DFT results

antipolar orthorhombic Pbca ZrO2 with 3.12% uncompensated O vacancies on the O sites, in-plane lattice fixed to that of the (001)-oriented polar phase under 0% biaxial strain, own lowest-energy orientation, Zr32O62 supercell | DFT (LDA) (remark: not checked against measurements) | short lattice constant of the pseudocubic cell 4.984 Å | intermediate pseudocubic lattice parameter 5.017 Å | longest pseudocubic lattice parameter 5.212 Å
deposition of solid Ni by NiCl2(g) + HCHO(g) → Ni(s) + CO(g) + 2 HCl(g) | ωB97M(2) with measured sublimation enthalpies (remark: the same calculation in ωB97M-V missed its lab check) | reaction enthalpy ΔH at T = 298 K -1.05 eV